Crystal, Space group, Functional, Density [g/cm³], Energy above competing phases [meV/atom], States at Fermi level [per eV per atom]
Tb-Au-In compound Tb2Au2In, #127, r2SCAN, 11.72, -11, 0.65